First-principles data

Compound  Symmetry  System  Method  Calculated max. energy gap near EF [eV]  Calculated highest occupied to lowest unoccupied eigenvalue gap [eV]
monoclinic Ga3In3P5As  Pm  point defect Si_Ga (site 1 of 3), 1 out of 6  hybrid DFT (HSE06)  0.766  0.000